First-principles data

[rev-vdW-DF2] Nb-doped stepped Ir(211) (one dopant atom on the Ir site 0.7 Å below the surface): Nb z-coordinate relative to the top atoms of the clean slab (positive towards vacuum) = -0.63 angstrom, deviation of the niobium atom from the regular lattice position = 0.09 angstrom, shortest Nb–Ir distance = 2.63 angstrom, atoms-in-molecules (AIM) charge of niobium = 1.44 e, maximum host-atom displacement = 0.06 angstrom
[rev-vdW-DF2] one niobium atom incorporated on the molybdenum sublattice of tetragonal MoSi₂ at 5.0 Å below the silicon-terminated (112) face: Nb z-coordinate relative to the top atoms of the clean slab (positive towards vacuum) = -5.03 angstrom, deviation of the niobium atom from the regular lattice position = 0.01 angstrom, shortest Nb–Si distance = 2.58 angstrom, atoms-in-molecules (AIM) charge of niobium = 0.69 e, maximum host-atom displacement = 0.04 angstrom
[rev-vdW-DF2] Nb in place of one Mo atom 4.6 Å below the Mo(100) surface: Nb z-coordinate relative to the top atoms of the clean slab (positive towards vacuum) = -4.59 angstrom, deviation of the niobium atom from the regular lattice position = 0.01 angstrom, shortest Nb–Mo distance = 2.73 angstrom, atoms-in-molecules (AIM) charge of niobium = 0.56 e, maximum host-atom displacement = 0.02 angstrom